First-principles data

formula	symmetry	method	real part of the dielectric function at 633 nm	imaginary permittivity ε″ at 633 nm
BaGaBi	P63mc	r²SCAN+rVV10	9.7	18
Al3Ni2Rh	P4/mmm	r2SCAN	-3.0	8.8
Y3Pd13B2	P6/mmm	r2SCAN	-6.2	19
MgY3Zn2	P4/mmm	r2SCAN	-1.9	18